[DD-r2SCAN] alpha-Al2O3 [R-3c], Ir on Al's site, net spin 1 μB at charge -1 and 2 μB at charge -2 (remark: one charge is never the lowest (negative U); the spin is unsure): trap level Et − Ev (2-/-) = 8.02 eV, trap depth Ec − Et (2-/-) = 2.13 eV
[DD-RSH-CAM] α-AlF3 [No. 167], interstitial Zn (Zn_i) (remark: a lower state may be missing; the host's gap may be too wide; this method missed its lab check): trap level Et − Ev (+/2+) = 9.87 eV, trap depth Ec − Et (+/2+) = 5.64 eV, trap level Et − Ev (0/+) = 10.92 eV, trap depth Ec − Et (0/+) = 4.60 eV
[r2SCAN with HSE06 band edges] HfZrO4 [Cmmm], Co on Zr's site (remark: less sure for a partly filled d or f shell; a charge may not be stable; the host's gap may be too narrow; this method missed its lab check): trap level Et − Ev (+/2+) = 0.70 eV, trap depth Ec − Et (+/2+) = 4.60 eV, trap level Et − Ev (0/+) = 0.72 eV, trap depth Ec − Et (0/+) = 4.58 eV
[DD-r2SCAN] α-quartz SiO2 [P3221], Fe on Si's site, in its lowest form at each charge (remark: not checked against measurements): trap level Et − Ev (-/0) = 3.00 eV, pressure coefficient of the (0/-1) charge transition level with respect to the valence band edge = 51 meV/GPa, pressure coefficient of the (0/-1) transition level relative to the conduction band, as depth below the CBM = 78 meV/GPa
[HSE06] 2H-MoS2, Co replacing Mo (CoMo) (remark: less sure for a partly filled d or f shell; this method missed its lab check): trap level Et − Ev (-/0) = 0.38 eV, trap depth Ec − Et (-/0) = 1.07 eV, trap level Et − Ev (2-/-) = 1.00 eV, trap depth Ec − Et (2-/-) = 0.45 eV
[dielectric-dependent range-separated hybrid r2SCAN] Ge on S's site in free-standing monolayer 2H-WS2 (remark: such values missed their lab check): trap level Et − Ev (2-/-) = 2.66 eV, trap depth Ec − Et (2-/-) = 0.26 eV, vacuum-referenced (-1/-2) charge transition level = -3.77 eV
[G0W0 from r2SCAN + r2SCAN relaxation energies] InAl7N8 [No. 8], interstitial Ni (Ni_i), an ordered alloy (remark: a lower state may be missing; less sure for a partly filled d or f shell; the host's gap may be too narrow; not converged with the cell's size; not checked against measurements): trap level Et − Ev (0/+) = 3.05 eV
[r2SCAN] Cu interstitial in a-Al2SiO5, mean over cells' lowest sites (remark: not checked against measurements; a learned potential made the glass): trap level Et − Ev (+/2+) = 0.66 eV, trap level Et − Ev (-/+) = 3.37 eV
[dielectric-dependent range-separated hybrid r2SCAN] Mo-substitutional Ir in freestanding ML 2H-MoSe2 (remark: the defect holds the carrier little better than the perfect sheet does; such values missed their lab check): trap level Et − Ev (2-/-) = 2.62 eV, trap depth Ec − Et (2-/-) = -0.18 eV, vacuum-referenced (-1/-2) charge transition level = -3.37 eV
[HISS] monoclinic HfO2, vacancy–Sn complex (VO–SnHf), on the O site with 3 Hf neighbours at a mean 2.08 Å, net spin 0 μB at charge +2 and 1 μB at charge +1, in a metastable form at charge +1 (remark: one charge is never the lowest (negative U); this method missed its lab check): trap level Et − Ev (+/2+) = 4.10 eV, trap depth Ec − Et (+/2+) = 2.47 eV
[HSE06] cubic Sc2O3, interstitial B (B_i) (remark: a lower state may be missing; the host's gap may be too narrow; this method missed its lab check): trap level Et − Ev (+/3+) = 4.32 eV, trap depth Ec − Et (+/3+) = 1.39 eV
[G0W0 from r2SCAN + r2SCAN relaxation energies] rhombohedral YOF, Si replacing F (SiF) (remark: an unsure finite-size correction; the carriers may be the host's own; a charge may not be stable; the host's gap may be too narrow; the carriers probably lie mostly on the host's atoms; not converged with the cell's size; not checked against measurements): trap level Et − Ev (4-/3-) = 7.02 eV
[r2SCAN+rVV10] substitutional defect Zr_S in an unsupported 1T-ZrS2 sheet one monolayer thick (remark: a carrier spreads over the cell; the same atoms are lower as another defect; such values missed their lab check): trap level Et − Ev (0/+) = 1.28 eV, trap depth Ec − Et (0/+) = 0.25 eV, vacuum-referenced (+1/0) charge transition level = -5.52 eV, trap level Et − Ev (-/0) = 1.69 eV, trap depth Ec − Et (-/0) = -0.16 eV, vacuum-referenced (0/-1) charge transition level = -5.11 eV
[DD-RSH-CAM + a hydrogenic model with r2SCAN's band mass] wurtzite GaN [No. 186], Ge replacing Ga (GeGa) (remark: this method missed its lab check): trap level Et − Ev (0/+) = 3.61 eV, trap depth Ec − Et (0/+) = 0.03 eV; vs experimental value: GaN (P63mc): defect level below the conduction band 30 meV (for Ge, donor, Ga site, optical studies)
[r2SCAN+rVV10 + spin-orbit coupling] in-plane Se divacancy in free-standing monolayer 2H-WSe2 (remark: such values missed their lab check): trap level Et − Ev (-/0) = 1.11 eV, trap depth Ec − Et (-/0) = 0.31 eV, vacuum-referenced (0/-1) charge transition level = -3.98 eV, trap level Et − Ev (2-/-) = 1.92 eV, trap depth Ec − Et (2-/-) = -0.50 eV, vacuum-referenced (-1/-2) charge transition level = -3.17 eV
[HSE06] Si-I, Ag on a lattice site (AgSi), in its lowest form at each charge (remark: the spin is unsure): trap level Et − Ev (-/0) = 0.67 eV, pressure coefficient of the (0/-1) charge transition level with respect to the valence band edge = -13 meV/GPa, pressure coefficient of the (0/-1) transition level relative to the conduction band, as depth below the CBM = -4 meV/GPa; vs experimental value: Si (Fd-3m): defect level above the valence band 0.34 eV (for Ag, 300 K, acceptor)
[DD-RSH-CAM] HfSiO4 [No. 141], Ta replacing Hf (TaHf) (remark: spin-orbit coupling matters here, and is left out; less sure for a partly filled d or f shell; this method missed its lab check): trap level Et − Ev (0/+) = 5.62 eV, trap depth Ec − Et (0/+) = 3.24 eV, trap level Et − Ev (-/0) = 7.36 eV, trap depth Ec − Et (-/0) = 1.50 eV
[r2SCAN with HSE06 band edges] tetragonal BaTiO3 [No. 99], Co replacing Ti (CoTi) (remark: the perfect host is probably unstable at 0 K; less sure for a partly filled d or f shell; the host's gap is unsure; this method missed its lab check): trap level Et − Ev (+/2+) = 0.65 eV, trap depth Ec − Et (+/2+) = 2.65 eV, trap level Et − Ev (2-/-) = 1.63 eV, trap depth Ec − Et (2-/-) = 1.68 eV
[DD-r2SCAN] zinc-blende GaAs, interstitial Ti (Ti_i), in its lowest form at each charge: trap level Et − Ev (+/2+) = 0.49 eV, pressure coefficient of the (+2/+1) charge transition level with respect to the valence band edge = -18 meV/GPa, pressure coefficient of the (+2/+1) transition level relative to the conduction band, as depth below the CBM = 132 meV/GPa
[DD-r2SCAN] 4H-SiC [P63mc], P on Si's site next to interstitial H, on the hexagonal site of Si, net spin 0 μB at charge +2 and 1 μB at charge +1, in a metastable form at charge +2 (remark: one charge is never the lowest (negative U); the pair isn't bound at some charges): trap level Et − Ev (+/2+) = 1.68 eV, trap depth Ec − Et (+/2+) = 1.82 eV
[DD-RSH-CAM] rutile SnO2 [P42/mnm], interstitial Ni (remark: a lower state may be missing; less sure for a partly filled d or f shell; the host's gap may be too wide; this method missed its lab check): trap level Et − Ev (2+/3+) = 0.46 eV, trap depth Ec − Et (2+/3+) = 3.68 eV
[HSE06] B4C [No. 8], interstitial F (F_i) (remark: a lower state may be missing; the host's gap may be too narrow; this method missed its lab check): trap level Et − Ev (-/+) = 2.89 eV, trap depth Ec − Et (-/+) = 0.91 eV
[DD-RSH-CAM] Dy2O3 [No. 206], interstitial Mo (Mo_i) (remark: a lower state may be missing; less sure for a partly filled d or f shell; an unsure finite-size correction; the host's gap may be too wide; this method missed its lab check): trap level Et − Ev (5+/6+) = 1.28 eV, trap depth Ec − Et (5+/6+) = 5.45 eV
[DD-RSH-CAM] B-Ta2O5, interstitial C (C_i) (remark: a lower state may be missing; this method missed its lab check): trap level Et − Ev (0/4+) = 4.24 eV, trap depth Ec − Et (0/4+) = 1.41 eV
[r2SCAN] oxygen interstitial (O_i) in amorphous In-Zn oxide with In:Zn = 1:3, at a site where it rests at charge 0 as a peroxide ion, with O bonded to Zn at 2.07 Å, In at 2.28 Å, In at 2.41 Å, and O bonded to Zn at 2.05 Å, Zn at 2.10 Å, In at 2.22 Å (remark: a learned potential made the glass; not checked against measurements, and a related check on crystals missed; one site in one model; includes a lasting rearrangement of the glass): trap level Et − Ev (2-/0) = 0.38 eV
[G0W0 from r2SCAN + r2SCAN relaxation energies] fluorite CaF2, Si replacing F (SiF) (remark: the host's gap may be too narrow; not converged with the cell's size; not checked against measurements): trap level Et − Ev (+/2+) = 7.09 eV, trap level Et − Ev (3-/2-) = 9.70 eV
[G0W0 from r2SCAN + r2SCAN relaxation energies] MgZn7Se8 [F-43m], Ti on Mg's site, an ordered alloy (remark: less sure for a partly filled d or f shell; the host's gap may be too narrow; not converged with the cell's size; not checked against measurements): trap level Et − Ev (+/2+) = 1.06 eV
[r2SCAN+rVV10 + spin-orbit coupling] a vacancy of S in free-standing monolayer GeS (puckered) (remark: such values missed their lab check): trap level Et − Ev (0/+) = 0.04 eV, trap depth Ec − Et (0/+) = 1.92 eV, vacuum-referenced (+1/0) charge transition level = -5.30 eV, trap level Et − Ev (-/0) = 1.75 eV, trap depth Ec − Et (-/0) = 0.21 eV, vacuum-referenced (0/-1) charge transition level = -3.59 eV
[DD-RSH-CAM] monoclinic ZrO2 [P21/c], interstitial Zn (remark: a lower state may be missing; this method missed its lab check): trap level Et − Ev (0/2+) = 4.98 eV, trap depth Ec − Et (0/2+) = 1.31 eV
[HSE06] intralayer N interstitial in free-standing monolayer 2H-MoTe2 (remark: the same atoms are lower as another defect; such values missed their lab check): trap level Et − Ev (0/+) = 0.29 eV, trap depth Ec − Et (0/+) = 1.28 eV, vacuum-referenced (+1/0) charge transition level = -4.92 eV
[HSE06] sinoite (Si2ON2), interstitial Pt (Pt_i) (remark: a lower state may be missing; spin-orbit coupling matters here, and is left out; less sure for a partly filled d or f shell; the host's gap may be too narrow; this method missed its lab check): trap level Et − Ev (+/2+) = 1.38 eV, trap depth Ec − Et (+/2+) = 5.22 eV, trap level Et − Ev (0/+) = 2.52 eV, trap depth Ec − Et (0/+) = 4.07 eV, trap level Et − Ev (2-/0) = 4.49 eV, trap depth Ec − Et (2-/0) = 2.10 eV
[DD-RSH-CAM] wurtzite CdS [No. 186], Ta replacing Cd (TaCd) (remark: spin-orbit coupling matters here, and is left out; less sure for a partly filled d or f shell): trap level Et − Ev (2+/3+) = 1.23 eV, trap depth Ec − Et (2+/3+) = 1.58 eV, trap level Et − Ev (+/2+) = 1.74 eV, trap depth Ec − Et (+/2+) = 1.07 eV